Computed values

an O vacancy near the interface of Al2O3 on In-terminated InP(001), 3.5 Å into the amorphous Al2O3 from interface 1, the upper cation-terminated (001) face of InP against Al2O3, at a site bonded to 3 Al
functional: HSE06
remark: one site in one model; a metastable level; this method missed its lab check
E(+1/0) − E_V, with E_V of InP: 0.78 eV
depth of the (+1/0) level below the InP conduction band minimum: 0.54 eV
E_t − E_v (+1/0), a-Al2O3: 2.34 eV
energy from the +1/0 transition level up to the amorphous Al2O3 CBM: 3.10 eV